Simulation summary

DFT-PBEsol gives a (010)-oriented S1 Se3 Zn4 surface [Cm] (5.9-Å-thick slab) an ionisation energy of 5.74 eV.

mBEEF gives a (100)-oriented Bi2 Cs1 Rb1 S4 surface [C2] (7.8-Å-thick slab) an ionisation energy of 4.53 eV.

DFT-r2SCAN gives the (100) surface of MgCdZn4O6 [C2/m] (13.0 Å film) an ionisation energy of 5.57 eV.

TM gives a sheet of NiPSe3 [R-3] (2 layers) (remark: not the ground state) an ionisation energy of 4.98 eV.

r²SCAN+rVV10 predicts that a (100)-oriented Hg2 Mg3 Se5 surface [I-4m2] (8.5-Å-thick slab) has an ionisation energy of 5.78 eV.

LAK predicts that a (010)-oriented Be2 Mg1 S3 surface [Cc] (10.9-Å-thick slab) has an ionisation energy of 6.53 eV.

DFT-r2SCAN gives a (100)-oriented Ag1 Ga1 S4 Zn2 surface [I-42m] (11.0-Å-thick slab) an ionisation energy of 6.37 eV.

optPBE-vdW gives a (100)-oriented Mn1 O6 Sr2 Te1 surface [I4/m] (11.2-Å-thick slab) (remark: not the ground state) an ionisation energy of 5.00 eV.

TASK gives a (100)-oriented Br1 Te2 Th1 Tl1 surface [P21/m] (9.1-Å-thick slab) an ionisation energy of 6.20 eV.

DFT-HSE06 predicts that a two-dimensional (2D) nanosheet of Ca1 Cl6 Mn1 has an ionisation energy of 8.72 eV.

rVV10 predicts that a two-dimensional (2D) nanosheet of S3 Te1 W2 [P2/m] (3 layers thick) (remark: doubtful) has an ionisation energy of 4.40 eV.

BEEF-vdW predicts that a two-dimensional (2D) nanosheet of CuC4N2H4Cl2 [C2/m] (3 layers thick) (remark: doubtful: the run may have ended in a false, metastable or unconverged electronic or spin state) has an ionisation energy of 5.91 eV.

DFT-HSE06 predicts that a (100)-oriented Mg1 O6 Zn5 surface [C2/m] (12.8-Å-thick slab) has an ionisation energy of 5.85 eV.

DFT-r2SCAN gives the (001) surface of PbTe2 [Pnnm] (4.7 Å film) an ionisation energy of 4.83 eV.

DFT-PBEsol predicts that a (11-20)-oriented Cu1 F6 Li1 Na1 surface [P312] (5.0-Å-thick slab) has an ionisation energy of 8.47 eV.

SCAN+rVV10 gives a (010)-oriented H1 O1 S1 Y1 surface [P21/m] (9.7-Å-thick slab) an ionisation energy of 5.15 eV.

DFT-r2SCAN gives the (010) surface of Ca2GaGeAs [P21/m] (4.1 Å film) an ionisation energy of 2.93 eV.

HISS gives a (010)-oriented strontium iron niobate surface [P21/c] (8.3-Å-thick slab) (remark: not the ground state) an ionisation energy of 7.05 eV.

DFT-HSE06 predicts that a (11-20)-oriented Br6 Cs1 Ge1 Sc1 surface [P312] (14.0-Å-thick slab) has an ionisation energy of 7.00 eV.

DFT-HSE06 gives a (010)-oriented manganese gallate surface [C2/m] (4.5-Å-thick slab) (remark: not the ground state) an ionisation energy of 5.39 eV.

DFT-HSE06 predicts that a (100)-oriented Sb5 Sc1 Y4 surface [I4/m] (9.6-Å-thick slab) has an ionisation energy of 4.30 eV.

DFT-HSE06 gives a (010)-oriented Al1 As3 In4 Sb2 surface [Cm] (4.4-Å-thick slab) an ionisation energy of 5.49 eV.

r²SCAN+rVV10 predicts that a two-dimensional (2D) nanosheet of Br4 Nb1 O1 Tl1 [C2] (layer count 1) has an ionisation energy of 6.92 eV.

r²SCAN+rVV10 gives a two-dimensional (2D) nanosheet of Mn1 Ni2 S6 [C2/m] (2 layers thick) an ionisation energy of 5.92 eV.

TASK predicts that a (11-20)-oriented C3 Ca3 Se1 surface [P-6m2] (6.1-Å-thick slab) has an ionisation energy of 2.89 eV.

DFT-r2SCAN gives a (010)-oriented barium orthosilicate surface [P21/m] (14.2-Å-thick slab) an ionisation energy of 5.44 eV.

r²SCAN+D3(BJ) predicts that a (11-20)-oriented As4 B1 Ga2 In1 surface [R3m] (3.9-Å-thick slab) has an ionisation energy of 5.53 eV.

DFT-HSE06 predicts that the (100) surface of InAlSe2 [P-1] (14.8 Å film) has an ionisation energy of 5.12 eV.

PBEsol+D3(BJ) predicts that the (100) surface of BaAl2S4 [I422] (11.5 Å film) has an ionisation energy of 6.08 eV.

DFT-r2SCAN predicts that a (10-10)-oriented film of barium oxide (t ≈ 8 Å, outermost Ba atoms replaced with Sr) has an ionisation energy of 3.36 eV.

DFT-r2SCAN gives a (10-10)-oriented Cl6 Na1 Rb2 Rh1 surface [P-3m1] (12.0-Å-thick slab) an ionisation energy of 5.61 eV.

MS0 gives a (11-20)-oriented B1 Ga1 P2 surface [P3m1] (3.5-Å-thick slab) an ionisation energy of 5.74 eV.